First-principles data

| Compound | Symmetry | Case | Theory | Remark | Result |
|---|---|---|---|---|---|
| tetragonal VN (vanadium nitride) | I4_1md | (110)-oriented surface, 5.6 Å thin film | r2SCAN+rVV10 | doubtful: the gap is so narrow that the bands may be crossed or inverted | calculated smallest valence-to-conduction band gap at the same k-point 0.189 eV |
| monoclinic TaTi2Zr3N6 | C2/m | O incorporated on the N sublattice (site 2 of 2), 1/18 substitution | r2SCAN meta-GGA | - | N(E) within ~0.4 eV of EF 0.384 states/eV per atom |